gas-phase reaction WBr5 + HI → WBr4I + HBr by ωB97X-D3(BJ) → distance between the W and Br atoms of the reacting bond in the first reactant 2.39 Å, MBO(W–Br) for the reacting bond in the first reactant 1.20, Hirshfeld charge of W in the first reactant 0.39 e, length of the reacting H–I bond in the second reactant 1.61 Å, H-I Mayer BO (reacting bond, reactant 2) 0.99
the gas-phase protolysis W(CH3O)Br4 + CH3OH → W(CH3O)2Br3 + HBr by ωB97X-D3(BJ) → distance between the W and Br atoms of the reacting bond in the first reactant 2.40 Å, MBO(W–Br) for the reacting bond in the first reactant 1.16, Hirshfeld charge of W in the first reactant 0.49 e, length of the reacting H–O bond in the second reactant 0.96 Å, H-O Mayer BO (reacting bond, reactant 2) 0.98